When Hg substituting for Ga (4-fold site) in Ca2TaIr4Ga3 (C222) (1 in 9) is calculated with r²SCAN, the near-Fermi-level density of states (DOS, window half-width ≈ 0.4 eV) is 0.474 states/eV per atom.
When ordered Hf2.5Ti1.5Mo3 (Pm) is calculated with r2SCAN+SOC, the near-Fermi-level density of states (DOS, window half-width ≈ 0.4 eV) is 1.197 states/eV per atom.
When ScFe2SnO6 (R3) is calculated with HSE, the near-Fermi-level density of states (DOS, window half-width ≈ 0.4 eV) is 0.026 states/eV per atom, the spin polarisation near the Fermi level is -16.69 % and the maximum spin magnetic moment on a single atom is 4.110 μ_B.
When an In dopant on an Al site in Sr3Al2Sn4 (C2/m) (1 in 6) is calculated with MS1, the near-Fermi-level density of states (DOS, window half-width ≈ 0.4 eV) is 0.216 states/eV per atom.